hydroxylated monoclinic HfO2(-111), with 2.3 terminal OH and 2.3 bridging OH per nm², surface O atom (bonded to 2 Hf, and to Hf of the adsorbate; 0.6 Å below the adsorbate-free surface's top heavy atom) beside the adsorbed product of the step O-H* + O-HfCl3* → (O)2HfCl2* + HCl (earlier: HfCl4 binds at O-H and loses Cl as HCl), coverage 0.76 per nm² by r2SCAN+rVV10 (remark: the product may have lower forms) → min. O-Hf bond distance 2.12 Å, longest O–Hf bond length 2.22 Å, oxygen–hafnium bond distance to the adsorbate 1.92 Å